{"formula": "Al6Co", "sg": "No. 63", "xc": "r²SCAN+rVV10", "total magnetic moment per atom [μ_B/atom]": 0.00}
{"formula": "HgTe3Zn2", "sg": "No. 9", "xc": "r²SCAN+rVV10", "total magnetic moment per atom [μ_B/atom]": 0.00}
{"formula": "Cr2Te4Tl", "sg": "No. 166", "xc": "r²SCAN+rVV10", "total magnetic moment per atom [μ_B/atom]": 0.00}
{"formula": "barium trimolybdate (BaMo3O10)", "sg": "No. 14", "xc": "r²SCAN+U", "total magnetic moment per atom [μ_B/atom]": 0.00}
{"formula": "K4P2Zn", "sg": "No. 166", "xc": "HSE06+D3", "total magnetic moment per atom [μ_B/atom]": 0.00}
{"formula": "IrSb2", "sg": "No. 14", "xc": "HSE", "total magnetic moment per atom [μ_B/atom]": 0.00}
{"formula": "LaMoO4", "sg": "No. 14", "xc": "r²SCAN+rVV10", "total magnetic moment per atom [μ_B/atom]": 0.00}
{"formula": "SbSe2", "sg": "C2/m", "xc": "HSE", "total magnetic moment per atom [μ_B/atom]": 0.00}